Calculations on BZBP (Ba3ZnB5O10(PO4)) (space group Pmn2_1, no. 31) (T/K = 600) with r2SCAN meta-GGA yield a frequency at 50% cumulative lattice thermal conductivity for 100 nm grains of 60 cm^-1 and a frequency at 90% cumulative lattice thermal conductivity for 100 nm grains of 621 cm^-1.

Calculations on K2AgBi (space group Cmcm, no. 63) (T/K = 300) with r²SCAN+rVV10 yield a frequency at 50% cumulative lattice thermal conductivity for 100 nm grains of 26 cm^-1 and a frequency at 90% cumulative lattice thermal conductivity for 100 nm grains of 95 cm^-1.

With r²SCAN+U, we obtain for TaVO4 (space group C2/m) (at 600 K) a frequency at 50% cumulative lattice thermal conductivity for 100 nm grains of 90 cm^-1 and a frequency at 90% cumulative lattice thermal conductivity for 100 nm grains of 329 cm^-1.

With r²SCAN+U, we obtain for Y2CoGeO6 (space group P2_1/c, no. 14) (T/K = 600) a frequency at 50% cumulative lattice thermal conductivity for 100 nm grains of 83 cm^-1 and a frequency at 90% cumulative lattice thermal conductivity for 100 nm grains of 275 cm^-1.